Simulation summary

The (112) facet of beta-HgCrO4 was studied in G₀W₀@r2SCAN, with the vacuum from r2SCAN, where its G₀W₀ ionisation potential (IP) equals 7.92 eV and its E_vac − E_CBM (G_0W_0) equals 4.94 eV.